First-principles data

At the the study of a defect in HSE06 (with r2SCAN's lattice and size correction) level, a V_S center in tetragonal LiAgHgSnS4 [I-4, tetragonal] shows a HSE06 donor charge transition level below the conduction band minimum of 1.23 eV and a ΔE between deepest V_anion level and nearest band edge (HSE06) of 0.71 eV. According to r²SCAN, orthorhombic KNaTiGeO5 [Cmme, orthorhombic] has a modulus of rigidity of 41 GPa and a tensile modulus of 106 GPa. At the r2SCAN+rVV10 level, a V_Se (q = 0) center in rhombohedral Li8Zn2As2Se3 [R-3m, rhombohedral] shows a vacancy-induced Δμ_tot of 0.00 μ_B. According to r2SCAN+D4, hexagonal SbTe2 [P63mc, hexagonal] has a mean atomic volume of 32.9 A^3/atom. At the GGA-PBEsol level, rhombohedral Ce6BeO12 [R-3, rhombohedral] shows a calculated band gap of 0.00 eV. According to r²SCAN, tetragonal Ag2Si2O5 [I4/mcm, tetragonal] has a compression modulus of 75 GPa. At the r²SCAN level, Y(NH2)3 [R-3] shows a mean atomic volume of 9.8 A^3/atom. According to r²SCAN, a (10-12)-oriented surface of trigonal CuSiAsS [P3m1, trigonal] (remark: may be polar) has a γ_surf of 0.72 J/m2. According to r²SCAN, monoclinic In3Ti8O17 [C2/m, monoclinic] has a density of 4.56 g cm⁻³, a decomposition energy (negative if stable) of 78 meV atom⁻¹, an energy of cohesion of 6.20 eV per atom and a density of states at the Fermi level of 0.17 per eV per atom. According to r²SCAN, orthorhombic TiRu7O16 [Immm, orthorhombic] has a density of 6.65 g cm⁻³, a decomposition energy (negative if stable) of 22 meV atom⁻¹, an energy of cohesion of 5.36 eV per atom and a density of states at the Fermi level of 0.31 per eV per atom. At the HSE level, nickel orthosilicate spinel shows a calculated band gap of 4.94 eV. At the r²SCAN level, a (101)-oriented surface of monoclinic Mg16ReSb7N24 [Pm, monoclinic] shows a γ_surf of 1.18 J/m2. At the r2SCANh level, triclinic Ca8AuTa15O48 [P1, triclinic] shows a formation enthalpy of -3.06 eV per atom. At the r²SCAN level, trigonal TiHgInB [P-3m1, trigonal] shows a magnetic moment of 0.00 μ_B/atom. At the RPA on RPBE's orbitals, for r2SCAN's lowest face level, orthorhombic CoCuAl2 [Cmme, orthorhombic] shows a surface energy in the random phase approximation of 1.76 J/m2. According to r²SCAN, a (110)-oriented surface of monoclinic Ca4Al2Si2O11 [C2, monoclinic] has a γ_surf of 1.40 J/m2.